DFT results

crystal & symmetry & system & functional & remark & result \\
\hline
dissociative electron attachment to gas-phase CrOBr$_3$ yielding O⁻ and CrBr$_3$ & - & - & ωB97M-V//ωB97X-D3(BJ) & not checked against measurements; unsure, as CCSD(T) disagrees & thermochemical threshold at 0 K 2.14 eV \\
bare TiN(100) & - & MoO2Cl2 adsorbed on a full inhibitor layer of 3-hexyne (bound by hexyne → C6H9* + ½ H2; 2.8 per nm²), less one molecule per cell,, 1.78 nm² cell & transition-state theory on r²SCAN+rVV10 & not checked against measurements; its electronic state is in doubt; with estimated vibrations & Arrhenius E$_{des}$ for intact molecular desorption at 400 °C 4.20 eV; log10 of the prefactor of molecular desorption in s⁻¹ at 400 °C 19.1; log10 of the rate coefficient for molecular desorption in s⁻¹ at 250 °C -21.4; log10 of the rate coefficient for molecular desorption in s⁻¹ at 400 °C -12.3; log10 of the rate coefficient for molecular desorption in s⁻¹ at 550 °C -6.6 \\
monoclinic HfO$_2$ & - & point defect $\mathrm{Mg_{Hf}}$, in the q = -2 charge state & r2SCAN & such values missed their lab check & initial-state O 1s core-level binding energy shift relative to the pristine crystal for an atom 2.0 Å from the defect center -0.97 eV; oxygen 1s initial-state core-level shift (CLS) in binding energy with respect to the pristine crystal, for the one atom with the lower value among 2 inequivalent types 2.1 Å from the center of the defect -1.01 eV; initial-state ΔE$_B$(O 1s) w.r.t. perfect crystal (one atom at r = 2.1 Å from defect center, higher-valued of 2 site types at this r) -0.91 eV; initial-state O 1s core-level binding energy shift relative to the pristine crystal for an atom 2.2 Å from the defect center -0.87 eV; oxygen 1s initial-state core-level shift (CLS) in binding energy with respect to the pristine crystal, for the one atom with the lower value among 2 inequivalent types 2.3 Å from the center of the defect -0.92 eV; initial-state ΔE$_B$(O 1s) w.r.t. perfect crystal (one atom at r = 2.3 Å from defect center, higher-valued of 2 site types at this r) -0.72 eV \\
Si(111), with one F on each top Si atom & - & etch step (*Si)2SiF2 + H2O(g) → (*Si)SiF2(OH) + *SiH (H2O breaking the Si-Si back bond; once the site has reacted with 1 F2), 1.15 nm² cell & r²SCAN+rVV10 & this method missed its lab check on barriers; a higher saddle may lie on the way; an adsorbed atom starts beneath the surface; other bonds change too; the saddle covers only a later part of the step; the saddle covers only part of the step & back-reaction barrier 1.47 eV \\
monoclinic ZrO$_2$ & - & point defect $\mathrm{N_{O}}$, threefold-coordinated O site, -1 charge state, free-carrier scattering neglected, defect concentration 1×10²⁰ cm⁻³ & PBEsol (partly with r²SCAN force constants) + T-matrix and Boltzmann transport & the same calculation in r2SCAN missed its lab check on dopants that give free carriers; the host's anharmonic force constants fit less well than usual & mode-averaged phonon scattering rate at 1.5 THz due solely to defect-induced mass disorder 0.00030 ns⁻¹; mode-averaged phonon scattering rate at 2 THz due solely to defect-induced mass disorder 0.0010 ns⁻¹; mode-averaged phonon scattering rate at 3 THz due solely to defect-induced mass disorder 0.0079 ns⁻¹; mode-averaged phonon scattering rate at 4 THz due solely to defect-induced mass disorder 0.12 ns⁻¹; mode-averaged phonon scattering rate at 6 THz due solely to defect-induced mass disorder 0.65 ns⁻¹; mode-averaged phonon scattering rate at 8 THz due solely to defect-induced mass disorder 2.9 ns⁻¹ \\
TiN(111)/o-Hf$_{0.5}$Zr$_{0.5}$O$_2$/TiN(111) capacitor with 5.6 excess O atoms/nm² & - & Ti atom (bonded to 6 N at 2.11 to 2.16 Å; 2.3 Å into the electrode from the electrode's outer plane that the polarization points towards) in a stack & PBEsol ΔSCF on r²SCAN geometries & atoms' shifts narrowly missed their lab check; one small model of the interface; the oxide has a head-to-head domain wall & Ti 2p3/2 binding energy relative to the Fermi level, calibrated to one measured line 455.58 eV; relative Ti 2p binding energy (mean line inside the electrode set to zero) -0.01 eV; Ti 2p core-level shift in the initial-state approximation, referenced to the mean line inside the electrode -0.01 eV; final-state (screening) contribution to the Ti 2p binding-energy shift, referenced to the electrode-interior average 0.00 eV \\
gaseous SeH(NH2) & - & name: amidohydridoselenium & binary-encounter-Bethe (BEB) theory on Hartree-Fock orbitals with an ωB97M-V threshold & not checked against measurements & total electron ionization cross section at 10 eV 0.157 Å²; total electron ionization cross section at 12 eV 0.657 Å²; total electron ionization cross section at 15 eV 1.66 Å²; total electron ionization cross section at 20 eV 3.24 Å²; total electron ionization cross section at 30 eV 5.35 Å²; total electron ionization cross section at 50 eV 6.90 Å² \\
gas-phase reaction GaCl2(NHtBu) → GaCl2(NH2) + Me2C=CH2 & - & - & r²SCAN-D4//PBE0-D3(BJ) & not checked against measurements & reaction enthalpy ΔH$_r$ at T = 298 K 63.0 kJ mol⁻¹ \\
heavily aluminum-doped 3C-SiC (F-43m, doping concentration 1.5×10²¹ cm⁻³, 3.12% C-site substitution) & - & periodically repeated neutral dopants, lattice constants fixed at the undoped r2SCAN values, no SOC & HSE06 on r²SCAN geometries & not checked against measurements; the valence band edge is ill-defined & calculated mean energy of the second-lowest majority-spin impurity band in the gap (above the valence band edge) 1.11 eV; calculated bottom of the second-lowest majority-spin impurity band in the gap (above the valence band edge) 0.94 eV; calculated top of the second-lowest majority-spin impurity band in the gap (above the valence band edge) 1.22 eV; filling of the second-lowest majority-spin impurity band in the gap 100 %; share on Al of the second-lowest majority-spin impurity band in the gap 19 %; site-projected weight on the neighbors of Al (second in-gap impurity band from the bottom, majority spin) 29 % \\
amorphous Nb2O5 & - & one Ar atom, at one cell's bottleneck, in a ring of 5 Nb and 5 O atoms, centred 1.91 Å from the nearest atom of the undisturbed glass, closest contact Ar to O 2.48 Å & rev-vdW-DF2 on r²SCAN+rVV10 geometries & not checked against measurements; a learned potential made the glass; bonds of the glass change & permeation barrier (highest point on the lowest-barrier path through the glass, relative to the free gas) 2.85 eV; E$_{TS}$ − E$_{min}$ for diffusion (TS: highest point of the easiest path through the glass, min: lowest-energy site) 2.66 eV \\
dissociation of SiH$_2$N(C(CH$_3$)(NCH$_3$))(CH$_3$)* into SiHN(C(CH$_3$)(NCH$_3$))(CH$_3$)* and H* on Co/Si-terminated CoSi(100) & - & - & harmonic transition-state theory on rev-vdW-DF2 & this method missed its lab check on barriers & lg(k$_{fwd}$/s⁻¹) at 200 °C 10.0; lg(k$_{fwd}$/s⁻¹) at 300 °C 10.6; lg(k$_{fwd}$/s⁻¹) at 400 °C 11.1; log10 of the reverse reaction rate per site in s⁻¹ at unit coverages and 300 °C 13.1 \\
gaseous InHMe2⁺ & - & doublet, cation of: hydridodimethylindium & ωB97X-D3(BJ) & - & indium–hydrogen distance (centre to ligand) 1.671 Å; shortest In–C bond length (central atom to ligand) 2.088 Å; center-to-ligand d$_{max}$(In–C) 2.581 Å; C–In–C angle 98 degrees; smallest carbon–indium–hydrogen angle 96 degrees; maximum C-In-H angle 167 degrees \\
amorphous In-Ga-Zn oxide (In:Ga:Zn = 2:1:2) & - & O atom (bonded to 2 In and 1 Zn; to 3 In and 1 Zn without the defect; 3.14 Å from the defect) at interstitial H (charge -1; as H on metal; nearest metals Zn at 1.6 Å, In at 2.1 Å, Zn at 2.5 Å, Ga at 2.5 Å and Zn at 3.2 Å) & r2SCAN & such values missed their lab check; a learned potential made the glass; usually not the lowest form at this charge; includes a lasting rearrangement of the glass & oxygen-17 quadrupolar coupling C_Q 4.41 MHz; quadrupolar asymmetry 0.75 \\
the gas-phase protolysis Rh(EtCp)(CO)2 + HI → RhI(CO)2 + EtCpH & - & EtCpH: 1-ethylcyclopentadiene & transition-state theory with Eckart tunneling on r²SCAN-D4//ωB97X-D3(BJ) & the same calculation in ωB97M-V missed its lab check on rates & log10(k$_∞$/cm³ molecule⁻¹ s⁻¹) at 100 °C -21.6; log10(k$_∞$/cm³ molecule⁻¹ s⁻¹) at 200 °C -19.9; log10(k$_∞$/cm³ molecule⁻¹ s⁻¹) at 300 °C -18.9; log10(k$_∞$/cm³ molecule⁻¹ s⁻¹) at 400 °C -18.1 \\
dissociative attachment process e + (COF)$_2$ → O + CFCFO⁻ in the gas phase & - & parent molecule: oxalyl fluoride & ωB97M-V//ωB97X-D3(BJ) & not checked against measurements & thermochemical threshold at 0 K 5.35 eV \\
amorphous In-Ga-Zn oxide (In:Ga:Zn = 1:1:4) & - & Zn atom (bonded to 3 O; to 4 O without the defect; 2.36 Å from the defect) at an O vacancy holding one H (charge -1; as H on metal; the missing O was bonded to 1 Ga and 3 Zn; nearest metals Ga at 1.7 Å, Zn at 2.0 Å, Zn at 2.5 Å, Zn at 2.6 Å and Zn at 3.3 Å) & r2SCAN & not checked against measurements; a learned potential made the glass; it may ionize in a larger cell; metals trap two of the electrons, and in HSE06 such forms are almost never as stable as charge +1; includes a lasting rearrangement of the glass; without the cell's charged background, about 0.2 eV higher per unit of positive charge; with the core hole its sign may differ & initial-state Zn 1s core-level binding energy shift relative to the Zn average in the defect-free film 0.87 eV; ΔE$_B$(Zn 1s, initial state) with respect to the same site in the defect-free cell 0.93 eV \\
BaSnO$_3$ crystallized in a perovskite lattice & - & (111) film biaxially strained by 0%, R$\bar{3}$c structure, pseudo-cubic cell with a ≤ b ≤ c, single domain, clamped at constant strain, 0 K & LDA & not checked against measurements; its symmetry isn't settled & average static dielectric constant 20.4; static ε$_r$ perpendicular to the film surface 20.8; static ε$_r$ (E ∥ a) 20.3; static dielectric tensor component ε$_{bb}$ 20.4; zero-frequency relative permittivity for E ∥ c 20.4 \\
C & Fd-3m & Al on C's site, net spin 1 μB at charge 0 and 0 μB at charge -1 & DD-r²SCAN & such values missed their lab check & emission bandwidth at 0 K for electron capture by a center of charge 0 0.43 eV \\
4H-SiC & P6$_3$mc, no. 186 & ($\mathrm{P_{Si}}$ + $\mathrm{F_{C}}$) complex, 4H polytype, charge 0, C1 symmetry, local vibrational mode: the only one, mostly of atoms other than the defect's F and P, in a phonon gap & r2SCAN & its lab check passed, but had no case like this & wave number within the harmonic approximation 710 cm^-1; ω$_{harm}$ (one ¹²C → ¹³C, 1.89 Å from defect P) 691 cm^-1 \\
InGaZnO$_4$ quenched into the amorphous state at 270 K ps⁻¹ & - & Ga atom (with a share of the trapped electrons; neighbours O at 1.88, 1.88 and 1.93 Å; nearest metal In at 2.64 Å; 2.56 Å from the defect) at interstitial H (charge -1; as a hydroxyl; nearest metals Zn at 2.4 Å, Zn at 2.4 Å, In at 2.5 Å, Ga at 2.6 Å and In at 2.6 Å) & r2SCAN & not checked against measurements; a learned potential made the glass; metals trap two of the electrons, and in HSE06 such forms are almost never as stable as charge +1; without the cell's charged background, about 0.2 eV higher per unit of positive charge; with the core hole its sign may differ & initial-state Ga 1s core-level binding energy shift relative to the Ga average in the defect-free film 0.12 eV; ΔE$_B$(Ga 1s, initial state) with respect to the same site in the defect-free cell 0.31 eV \\
the reaction MoF6* → MoF5* + F* on Si-terminated tetragonal MoSi2(112) precovered with 7.3 H per nm² & - & 1.24 nm² cell & r²SCAN+rVV10//rev-vdW-DF2 & the same calculation in rev-vdW-DF2 missed its lab check on clean surfaces' barriers; the surface itself rearranges; the layer rearranges into a higher form than its reference, and a lower one may exist; the saddle is mainly another motion than the bond's breaking & transition-state energy referenced to the vapor-phase reactant -2.32 eV \\
AlH3(N(CH3)3) adsorbed on Al/Sc-terminated Al3Sc(111) precovered with 16.4 Al per nm² & - & 1.16 nm² cell & rev-vdW-DF2 & the surface itself rearranges & d$_{min}$(Al_ads-Al_surf) 2.77 Å; shortest H–Al bond length between adsorbate and surface 1.69 Å; Al-N bond length of the adsorbed species 2.11 Å; C-N bond length of the adsorbed species 1.49 Å; d$_{max}$(Al-H) within the adsorbate 1.89 Å \\
antipolar orthorhombic (Pbca) Hf$_{0.5}$Zr$_{0.5}$O$_2$ doped with 3.12 cat.% Mn, charge-compensated by oxygen vacancies on 1.56% of the O sites & - & relaxed lattice parameters and positions (zero stress), one Zr$_{16}$Hf$_{15}$MnO$_{63}$ SQS, no configurational averaging & r²SCAN+rVV10 & - & effective coordination number around O 3.4; average bond length of O 2.137 Å \\
the gas-phase reaction Mo(iPr-amd)3 → Mo(iPr-amd)2 + iPr-amd & - & iPr-amd: N,N'-diisopropylacetamidinato & a collision-limit estimate on PBE0-D3(BJ) & not checked against measurements & upper limit of log10 k∞ (k∞ in s⁻¹) at 200 °C -17.0; upper limit of log10 k∞ (k∞ in s⁻¹) at 300 °C -10.1; upper limit of log10 k∞ (k∞ in s⁻¹) at 400 °C -5.3 \\
Ti(CH$_3$)I$_3$ adsorbed on Al-terminated γ-TiAl(110) & - & - & rev-vdW-DF2 & - & d$_{max}$(Ti-I) within the adsorbate 2.91 Å \\
gas-phase reaction Ta(CF3)F4 → Ta(CF3)F3 + F & - & - & ωB97M-V//PBE0-D3(BJ) & - & BDE at 298 K 569.7 kJ mol⁻¹; ΔG$_r$ at 298 K and 1 bar 525 kJ mol⁻¹; ΔG$_r$ at 500 K and 1 bar 495 kJ mol⁻¹; ΔG$_r$ at 700 K and 1 bar 465 kJ mol⁻¹ \\
gas-phase electron-impact dissociative ionization IrO$_2$F$_2$ + e⁻ → O⁺ + IrOF$_2$ + 2e⁻ & - & - & PBE0-D3(BJ)//ωB97X-D3(BJ) & not checked against measurements & thermochemical threshold at 0 K 16.96 eV \\
O-deficient, Ba-doped monoclinic HfO$_2$ (P21/c), 6.25% of cation sites holding Ba and 3.12% of O sites empty for charge neutrality & - & relaxed lattice parameters and positions (zero stress), one Hf$_{30}$Ba$_2$O$_{62}$ SQS, no configurational averaging & r²SCAN+rVV10 & - & mean Bader charge on Ba atoms 1.53 e; mean Bader charge on Hf atoms 2.71 e; mean Bader charge on O atoms -1.36 e \\
Si$_3$H$_8$* dissociation to SiH$_3$SiH$_2$SiH$_2$* and H* on the Ni/Si-terminated NiSi(111) surface with 2.6 preadsorbed Si atoms per nm² & - & supercell area of 1.16 nm² & RPBE//rev-vdW-DF2 & it binds differently on the clean surface & change in apparent activation energy relative to the clean surface, both measured from the gas phase 0.71 eV \\
wurtzite GaN & - & ($\mathrm{N_{i}}$ + $\mathrm{Al_{Ga}}$) complex, charge +2, spin 1/2, about C1 symmetry, nucleus: Ga with 4 N at 1.88 to 2.12 Å, 2.62 Å from the atom with the most spin & HSE06 & the isotropic part lacks core polarization & gallium-69 hyperfine parameter along the principal axis of weakest coupling 23.0 MHz; intermediate-magnitude principal value of the ⁶⁹Ga hyperfine tensor 24.2 MHz; principal value of A(⁶⁹Ga) with the greatest magnitude 60.8 MHz \\
bare Rh(111) & - & Cl atom (bonded to Zr, and to Rh of the surface; one of 4 alike) of intact adsorbed ZrCl4, coverage 1.01 per nm² & RPBE ΔSCF on r²SCAN+rVV10 geometries & not checked against measurements & Cl 2p3/2 binding energy plus the adsorbate-free surface's work function minus the 2p3/2 binding energy of Cl bonded to Zr in gaseous ZrCl$_4$ -2.57 eV \\
bare ruthenium(0001) & - & reaction Ru(PhEt)(Et-chd) → Ru(PhEt)* + Et-chd* (Ru(PhEt)(Et-chd) = (1-ethyl-1,4-cyclohexadiene)(ethylbenzene)ruthenium) at a full inhibitor layer of butylphosphonic acid (bound by BuPO3H2 → PC4H10O3* + ½ H2; 5.7 per nm²), at a gas pressure of 10 Pa, in a 1.57 nm² simulation cell & transition-state theory on rev-vdW-DF2//r²SCAN+rVV10 & not checked against measurements; a surface atom is drawn up, over an unknown barrier; crowded by its periodic images; from a constrained structure, not a true saddle; its electronic state is in doubt; the reference layer relaxed to a lower form; with estimated vibrations & log10 of the rate constant from the adsorbed state in s⁻¹ at 250 °C -56.2 \\